* AgCu3O2 in R-3m, (01-15) surface, ending in half a plane of AgCu over O, from the bulk band edges: r2SCAN meta-GGA E_vac − E_CBM 4.36 eV
* C22H34Co2N2O20 in P-1, (100) surface, ending in O (out of CO) over half a plane of H, CO, O, half a plane of H, H, C (out of CO) and C, from the bulk band edges: r2SCAN+rVV10 E_vac − E_CBM 3.75 eV
* Ca3MgSi2O8 (tricalcium magnesium disilicate) in P21/c, (0 0 1) face, terminated by O (out of CaO2) over CaO (out of CaO2), Si, SiO2, Ca, CaO3, O, Mg, Mg, O, CaO3, Ca, SiO2, Si, CaO2, CaO2 and Si, from the bulk band edges: r2SCAN meta-GGA E_vac − E_CBM 0.39 eV
* BaRu2O6 in P-31m, (11-20) surface, ending in 2 O over O, from the bulk band edges: HSE06 hybrid DFT E_vac − E_CBM 4.06 eV
* SrZn2N2 in P-3m1, (10-11) surface, ending in Zn over N, from the bulk band edges: r2SCAN meta-GGA E_vac − E_CBM 2.10 eV
* AgScSnS4 in Imma, (1 1 0) face, terminated by a half layer of Ag over 2 S, from the bulk band edges: r2SCAN meta-GGA E_vac − E_CBM 5.45 eV
* Cu2MgSiSe2S2 in Fmm2, (113) surface, ending in Cu over S, from the bulk band edges: r2SCAN meta-GGA E_vac − E_CBM 3.52 eV
* Ca6As3P in P21/c, (0 0 1) face, terminated by a half layer of Ca2As2 over 2 Ca, AsP, 2 Ca and Ca2As2, from the bulk band edges: r2SCAN+rVV10 E_vac − E_CBM 2.13 eV
* CoV2Se4 in C2/m, (4 0 -1) face, terminated by Co0.5Se0.5 (out of CoSe2) over a half layer of V, a half layer of Se, a half layer of Se, a half layer of V, Co0.5Se1.5 (out of CoSe2) and V, from the bulk band edges: r2SCAN meta-GGA E_vac − E_CBM 4.53 eV
* YAgW2O8 in C2/m, (0 1 0) face, terminated by Y over 2 O and W, from the bulk band edges: r2SCAN meta-GGA E_vac − E_CBM 1.89 eV
* BaMg2Sb2 in P-3m1, (0001) face, terminated by a half layer of Ba over Sb, from the bulk band edges: HSE06 hybrid DFT (remark: The ionisation energy lies outside the usual range, so it may be wrong) E_vac − E_CBM 0.42 eV
* SrCu2(BO3)2 (SCBO) in I-42m, (0 0 1) face, terminated by a half layer of Sr over CuO, from the bulk band edges: r2SCAN meta-GGA E_vac − E_CBM 1.71 eV
* BaMoF6 in P-1, (1 0 -1) face, terminated by F over F, F and BaMo, from the bulk band edges: HSE06 hybrid DFT E_vac − E_CBM 4.86 eV
* Sr3MoO6 in R-3, (11-20) face, terminated by O (out of SrO2) over 2 Sr, from the bulk band edges: r2SCAN meta-GGA E_vac − E_CBM 1.50 eV
* Ga2GeO4 in Ama2, (010) surface, ending in half a plane of O over Ge, from the bulk band edges: r2SCAN meta-GGA E_vac − E_CBM 3.91 eV
* CsTbS2 in R-3m, (10-11) surface, ending in half a plane of Cs over S, from the bulk band edges: HSE06 hybrid DFT (remark: 4f levels left out) E_vac − E_CBM 1.58 eV
* Cd7ZnTe8 in F-43m, (110) surface, ending in Te over half a plane of Cd4Te2 and Cd3ZnTe4, from the bulk band edges: HSE06 hybrid DFT E_vac − E_CBM 4.28 eV
* Gd4Zr3O12 in P-1, (0 1 -2) face, terminated by 2 O over O, from the bulk band edges: r2SCAN meta-GGA E_vac − E_CBM 1.95 eV
* Be4Te3Se in P-4m2, (1 1 4) face, terminated by Be4Te3Se over Be4Te3Se, from the bulk band edges: r2SCAN meta-GGA E_vac − E_CBM 3.19 eV
* Ag2Al2Te3Se in C2, (20-1) surface, ending in Te over Al, from the bulk band edges: r2SCAN+rVV10 E_vac − E_CBM 3.93 eV
* BiScO3 (bismuth scandate) in C2/m, (1 0 0) face, terminated by O over Bi, from the bulk band edges: HSE06 hybrid DFT E_vac − E_CBM 2.24 eV
* Ba3SnP3 in P21/c, (1 0 0) face, terminated by a half layer of Ba over P, from the bulk band edges: HSE06 hybrid DFT E_vac − E_CBM 0.86 eV
* AgAuCl4 (silver tetrachloroaurate) in C2/c, (1 0 0) face, terminated by Cl over Cl and AgAu, from the bulk band edges: r2SCAN+rVV10 E_vac − E_CBM 6.22 eV
* Bi2CoO3(SO4) in Pbcm, (0 1 0) face, terminated by BiO over 2 O, from the bulk band edges: r2SCAN+U+rVV10 E_vac − E_CBM 2.24 eV